| Compound | Symmetry | Case | Method | Remark | Surface energy γ [J m-2] |
|---|---|---|---|---|---|
| zirconium tin oxide (Zr5Sn5O14) | P1 | (110) surface | r2SCAN+U+rVV10 | - | 0.70 |
| Na3B5O8S | P21/c | (011) surface | r²SCAN | - | 0.61 |
| zirconium indium nitride (Zr6In2N) | Fm-3m | (311) surface | r²SCAN | - | 1.75 |
| Mg-Pd compound MgPd2 | Pnma | (013) surface | r²SCAN | - | 1.37 |
| Mg-Ag-Ga compound Mg3Ag4Ga | R-3m | (11-20) surface | r²SCAN | - | 0.87 |
| cesium lead telluride (Cs2Pb2Te3) | C2/c | (010) surface | r2SCAN+rVV10 | - | 0.25 |
| vanadium nickel silicide (VNiSi) | Pnma | (101) surface | r²SCAN | - | 2.52 |
| SrNi2Pt3 | P6/mmm | (11-21) surface | r²SCAN | - | 1.64 |
| Ru2CeCP | Cmcm | (112) surface | r²SCAN | - | 1.42 |
| beryllium gallium tin phosphide (Be15GaSn16P32) | P-4 | (112) surface | r²SCAN | - | 0.94 |
| Na8Tl7Ni8GaF48 | P312 | (11-20) surface | r²SCAN | - | 1.11 |
| molybdenum gallium germanide (Mo6GaGe) | Pm-3 | (211) surface | r²SCAN | - | 2.73 |
| titanium gallium aluminum germanide (Ti4Ga2AlGe5) | I-4m2 | (105) surface | r²SCAN | - | 1.51 |
| Zr-Ta-Os compound ZrTaOs | Imma | (013) surface | r²SCAN | - | 2.76 |
| monostrontium ruthenate | Pnma | (120) surface | r²SCAN | - | 1.47 |
| Ta6Mo | C2/m | (112) surface | r2SCAN+rVV10 | - | 2.95 |
| Ho-Tl compound Ho5Tl4 | P63/mcm | (10-12) surface | r²SCAN | perhaps lowered by a distortion | 1.01 |
| PbSbO2I | I4mm | (110) surface | r2SCAN+rVV10 | - | 0.43 |
| Nb4SiC3 | P63/mmc | (10-12) surface | r²SCAN | - | 2.17 |
| AlZr3N2 | P63/mmc | (10-12) surface | r2SCAN+rVV10 | - | 2.12 |
| magnesium cadmium indium bromide (MgCd7In16Br32) | C2/m | (021) surface | r²SCAN | - | 0.13 |
| ordered CdTe0.75Se0.25 | I-42m | (110) surface | r2SCAN+rVV10 | - | 0.39 |
| cadmium tin nitride | Pmc21 | (010) surface | r²SCAN | - | 0.95 |
| Fe3CoGa | R-3m | (01-18) surface | r²SCAN | - | 2.36 |
| Ir3Zn5 | Cmmm | (100) surface | r²SCAN | - | 1.63 |
| iron cobalt silicide (Fe3Co3Si2) | R3m | (01-18) surface | r²SCAN | - | 2.42 |
| tin vanadium oxide (SnV6O12) | R-3 | (0001) surface | r²SCAN | - | 0.93 |
| Ru-Ga compound RuGa2 | Fm-3m | (111) surface | r2SCAN+rVV10 | - | 1.38 |
| antimony(III) azide | R-3 | (01-15) surface | r2SCAN+rVV10 | - | 0.19 |
| K2SiN2 | Ibam | (130) surface | r²SCAN | - | 0.36 |
| lanthanum tin silicide (La4Sn5Si2) | P2/m | (100) surface | r²SCAN | - | 0.64 |
| orthorhombic perovskite lanthanum orthochromite | - | (100) surface | r²SCAN | - | 1.57 |